Simulation summary

r2SCAN+SOC predicts that Cu3 Sb1 Se4 [No. 215] has a density of states within about 0.4 eV of the Fermi level of 0.396 states/eV per atom.
r2SCAN+rVV10 predicts that neutral W on the Ta site (W_Ta) (6-fold site) in S3 Ta1 Te1 W1 [No. 1] (24 atoms per supercell) has a density of states within about 0.4 eV of the Fermi level of 0.353 states/eV per atom.
DFT-LDA gives In2 Sn1 Te4 [No. 12] a density of states within about 0.4 eV of the Fermi level of 0.314 states/eV per atom.
optB88-vdW+U gives an Au atom occupying a Cu lattice site (Au_Cu) in Ag1 Cu4 Gd1 [No. 216] (1/16 substitution) a density of states within about 0.4 eV of the Fermi level of 0.449 states/eV per atom, a spin polarisation near the Fermi level of -4.24 %, a net spin moment of the cell of 29.18 μB and a largest spin moment on one atom of 6.918 μB.